DFT results

Calculations on ZrGeO4 (zirconium orthogermanate) (C2/m) (lattice fixed to that of ZrTiO4) with HSE06 yield a computed energy gap of 4.4 eV.